DFT results

| Crystal | Symmetry | Case | Functional | Remark | Result |
|---|---|---|---|---|---|
| Pd4Au(001) | Immm, #71 | t_film = 6.9 Å | PBEsol | - | density of states within about 0.2 eV of the Fermi level 1.979 states/eV per atom |
| Ti2Si | P-62m, #189 | - | r2SCAN | - | density of states within about 0.2 eV of the Fermi level 0.532 states/eV per atom |
| MgHfBi | - | film with its surfaces parallel to the (100) planes, film thickness ca. 11 Å, Miller indices {110} in the underlying tetragonal lattice, Cd substitution at the outermost Mg positions | r2SCAN | - | density of states within about 0.2 eV of the Fermi level 0.381 states/eV per atom |
| Mg2Si | P4/nmm | (100) surface, 10.3 Å film | r2SCAN | - | density of states within about 0.2 eV of the Fermi level 0.284 states/eV per atom |
| InAu2SbBi2 | - | film with its surfaces parallel to the (11-20) planes, thickness t ≈ 9 Å (ordered-cell indices), Ag substitution at the outermost In sites | PBEsol | - | density of states within about 0.2 eV of the Fermi level 0.441 states/eV per atom |
| Hf3Mo2Pd | Cmmm | (010) surface, 6.9 Å film | LDA | - | density of states within about 0.2 eV of the Fermi level 1.094 states/eV per atom |
| Ni4ZnAl | C2/m | (100) surface, 11.5 Å film | PBEsol | - | density of states within about 0.2 eV of the Fermi level 0.946 states/eV per atom |
| Ba2Al(10-10) | P-62m, #189 | t_film = 7.6 Å | PBEsol | - | density of states within about 0.2 eV of the Fermi level 1.470 states/eV per atom |
| Ru3GaAl2 | Cmmm | (010) surface, 6.3 Å film | r2SCAN | - | density of states within about 0.2 eV of the Fermi level 0.869 states/eV per atom |
| Ni3InBi(11-20) | P-6m2, #187 | t_film = 6.4 Å | PBEsol | - | density of states within about 0.2 eV of the Fermi level 0.850 states/eV per atom |
| TiPd4 | I4/m | - | PBEsol | - | density of states within about 0.2 eV of the Fermi level 1.000 states/eV per atom |
| Mg4Pt5Al | P4/mmm, #123 | - | r2SCAN | - | density of states within about 0.2 eV of the Fermi level 0.259 states/eV per atom |
| YPdGa(001) | Pnma, #62 | t_film = 15.0 Å | PBEsol | - | density of states within about 0.2 eV of the Fermi level 0.606 states/eV per atom |
| Ta2Mo5(10-11) | R-3m, #166 | t_film = 11.4 Å | PBEsol | - | density of states within about 0.2 eV of the Fermi level 0.775 states/eV per atom |
| Au3Cu | Pmmm, #47 | - | PBEsol | - | density of states within about 0.2 eV of the Fermi level 0.283 states/eV per atom; mean Fermi velocity 10.47 10⁵ m/s |
| LaPdIn2 | Cmcm | (001) surface, 7.5 Å film | HSE06 | - | density of states within about 0.2 eV of the Fermi level 0.650 states/eV per atom |
| Nb6Mo(100) | C2/m, #12 | t_film = 5.1 Å | PBEsol | - | density of states within about 0.2 eV of the Fermi level 1.270 states/eV per atom |
| CaRh2Ge2(100) | I4/mmm, #139 | t_film = 6.2 Å | LDA | - | density of states within about 0.2 eV of the Fermi level 0.613 states/eV per atom |
| Y5CuGa4 | P4/mmm, #123 | - | SG4 | - | density of states within about 0.2 eV of the Fermi level 0.638 states/eV per atom |
| Ba5Ca | P-62m, #189 | - | r2SCAN | - | density of states within about 0.2 eV of the Fermi level 1.472 states/eV per atom |
| Hf4MnFe3 | P4/mmm | (110) surface, 4.4 Å film | PBEsol+SOC | - | density of states within about 0.2 eV of the Fermi level 1.368 states/eV per atom; largest spin moment on one atom 2.273 μB; largest orbital moment on one atom, in size 0.060 μB |
| Hf2TiCrC4 | C2/m | - | PBEsol | - | density of states within about 0.2 eV of the Fermi level 0.401 states/eV per atom; spin polarisation near the Fermi level 41.87 %; shear modulus (Hill average) 179.7 GPa; Young's modulus (Hill average) 435.4 GPa; largest spin moment on one atom 1.295 μB; Poisson's ratio (Hill average) 0.212 |
| Ta4ZnGaC2(11-20) | P-6m2, #187 | t_film = 4.6 Å | r2SCAN+SOC | doubtful | density of states within about 0.2 eV of the Fermi level 0.494 states/eV per atom |
| Ca4PtAu | - | film with its surfaces parallel to the (001) planes, thickness t ≈ 11 Å (ordered-cell indices), Cd substitution at the outermost Ca sites | HSE06 | - | density of states within about 0.2 eV of the Fermi level 0.508 states/eV per atom |